According to HISS, substitutional Cu on an In site near the amorphous HfO₂/amorphous In₂O₃ interface (3.2 Å into the a-In₂O₃ from interface 1) (remark: one site in one model; shallow levels aren't counted; includes a wider rearrangement of the stack) has a stable charge state at the VBM of amorphous In₂O₃ of 4 e and an equilibrium charge state at EF = EC in a-In₂O₃ of -1 e.
According to r2SCAN+rVV10, the reaction C2H5* + H* → C2H6(g) (recombinative desorption) at two top atoms that face each other across a trough (In-C2H5 and N-H) on otherwise clean InN(10-10) surface (periodic surface cell, 1.61 nm²) (remark: this method missed its lab check on barriers) has an Ea (relative to the path's starting point) of 1.60 eV and a reverse activation energy from the adsorbed products of 0.74 eV.
According to r2SCAN+rVV10, an isolated In adatom on free-standing 1H-phase monolayer MoS₂ with one S vacancy in the top surface, strained biaxially by +2% (tensile) (where the adatom comes to rest after approaching the upper face) (remark: this method missed its lab check) has a height relative to the layer mid-plane (negative below) of 2.81 Å.
According to HISS, H_i defect in amorphous In-W oxide, cation ratio In:W = 5:1 (structure 3, 165 atoms per cell) (remark: a learned potential made the glass; the activation energy is too high, to judge by measurements on In-Ga-Zn oxides) has a long-range diffusion barrier relative to the most stable site, q = +1 of 1.39 eV.
At the r2SCAN+rVV10 level, PH₃ on a GaAs(100)-(2×2) surface terminated by As-S heterodimers (adsorbed without dissociation, 0.78/nm²) (remark: a bond of the surface opens) shows a net Bader charge of the adsorbate of 0.24 e and a VL shift upon adsorption of -0.43 eV.
At the PBEsol on r2SCAN geometries level, Ta dissolved in RuTi in Pm-3m (chemical potentials bounded by the elemental phases or spontaneous vacancy formation, competing compounds not considered) (remark: the same calculation in r2SCAN missed its lab check) shows an equilibrium activation energy Q for diffusion via Ti vacancies in the Ru-rich limit, measured from its lowest-energy site of 5.40 eV and a Q (V_Ti mechanism, equilibrium, Ti-rich, from the most stable site) of 7.30 eV.
At the HSE06 level, an O vacancy with added F near the interface of SiO2 on Si(001) (model 3) (1.8 Å into the amorphous SiO2 from interface 1) (remark: one site in one model; its depth differs with its charge) shows a total spin magnetic moment (q = -1) of 0.00 Bohr magnetons, a shortest bond length of the F atom, to Si, charge state -1 of 1.588 Å and an IAO atomic charge of F for the defect in charge state -1 of -0.55 e.
At the r2SCAN on r2SCAN+rVV10 geometries level, the reaction Al-O + H2 → Al-H + H-O of one molecule with one Al-O bond in Zr₂Al₂O₇ glass (for one 1.86 Å Al–O bond chosen for a low-energy transition state, attacked Al bonded to 5 O, leaving O bonded to 2 Al and 2 Zr at 90°, 132° and 140° to that bond) (remark: not checked against measurements; a learned potential made the glass; the search is unsure in glasses with a metal) shows an energy of the pre-reaction complex relative to the gas-phase molecule and the bare glass of 1.05 eV.